- BaHfO$_{6}$SrTi (P4/nmm, no. 129), -0.75% isotropic strain within the (001) plane: GGA-PBE E$_{strain}$ 1.685 meV atom⁻¹, average in-plane normal stress (+ tensile, − compressive) -2.686 GPa
- In$_{2}$P$_{2}$Pb (Cmcm, no. 63), +1.6% uniaxial deformation along [100]: GGA-PBEsol E$_{strain}$ 2.117 meV atom⁻¹, longitudinal stress in uniaxial tension (+) or compression (−) 1.817 GPa
- NbWS3Te (Pmm2), +2.4% uniaxial strain along [001]: PBE+D3(BJ) E$_{strain}$ 2.849 meV atom⁻¹, longitudinal stress in uniaxial tension (+) or compression (−) 2.221 GPa
- Ga$_{2}$GeMgN$_{4}$ (I$\bar{4}$, no. 82), +0.75% isotropic strain within the (001) plane: GGA-PBE E$_{strain}$ 0.822 meV atom⁻¹, average in-plane normal stress (+ tensile, − compressive) 1.464 GPa
- O$_{8}$Si$_{3}$Zr (Fmm2, no. 42), -1% uniaxial deformation along [001]: PET-MAD-S 1.6+D3(BJ) (machine-learned potential) E$_{strain}$ 0.353 meV atom⁻¹, longitudinal stress in uniaxial tension (+) or compression (−) -0.577 GPa
- FHK$_{2}$ (P4/mmm, no. 123), +2% isotropic strain within the (110) plane: PET-MAD-S 1.6 (machine-learned potential) E$_{strain}$ 2.922 meV atom⁻¹, average in-plane normal stress (+ tensile, − compressive) 1.089 GPa
- ZnSiS3 (R3c), +1% uniaxial strain along [0001]: GGA-PBE E$_{strain}$ 0.512 meV atom⁻¹, longitudinal stress in uniaxial tension (+) or compression (−) 1.156 GPa
- BiKO$_{6}$Ru$_{2}$ (Imm2, no. 44), -1.5% uniaxial deformation along [001]: SevenNet-l3i5 (machine-learned potential) E$_{strain}$ 0.814 meV atom⁻¹, longitudinal stress in uniaxial tension (+) or compression (−) -1.429 GPa
- TiSnSe4 (P3m1), +2.25% uniaxial strain along [0001], other dimensions held: LDA E$_{strain}$ 0.581 meV atom⁻¹, longitudinal stress in uniaxial tension (+) or compression (−) 0.650 GPa
- TeZn (P6$_{3}$mc, no. 186), uniaxial ε_[11$\bar{2}$0] = +1.5%, ε$_{⊥}$ = 0: MACE-MPA-0 (machine-learned potential) E$_{strain}$ 1.556 meV atom⁻¹, longitudinal stress in uniaxial tension (+) or compression (−) 1.100 GPa
- CoPd (C2/m), -1% biaxial strain in the (100) plane: PET-OMat-S (machine-learned potential) E$_{strain}$ 2.161 meV atom⁻¹, average in-plane normal stress (+ tensile, − compressive) -2.671 GPa
- GeRb$_{2}$Se$_{3}$ (C2/m, no. 12), -0.8% uniaxial deformation along [001]: CHGNet 0.3.0 (machine-learned potential) E$_{strain}$ 0.053 meV atom⁻¹, longitudinal stress in uniaxial tension (+) or compression (−) -0.057 GPa
- Hf$_{3}$S$_{4}$Se$_{4}$Zr (P3m1, no. 156), +1.6% isotropic strain within the (0001) plane: PET-OMat-S+D3(BJ) (machine-learned potential) E$_{strain}$ 5.376 meV atom⁻¹, average in-plane normal stress (+ tensile, − compressive) 2.242 GPa
- CoFeMnNi$_{5}$ (Pmm2, no. 25), +2.4% isotropic strain within the (001) plane: PET-OMat-S (machine-learned potential) E$_{strain}$ 7.212 meV atom⁻¹, average in-plane normal stress (+ tensile, − compressive) 4.146 GPa
- SiSn (Cm, no. 8), +1% isotropic strain within the (001) plane: GGA-PBEsol E$_{strain}$ 1.787 meV atom⁻¹, average in-plane normal stress (+ tensile, − compressive) 1.081 GPa
- Ge$_{3}$N$_{4}$ (I$\bar{4}$3d, no. 220), +2.4% uniaxial deformation along [110]: GGA-PBEsol E$_{strain}$ 5.406 meV atom⁻¹, longitudinal stress in uniaxial tension (+) or compression (−) 6.569 GPa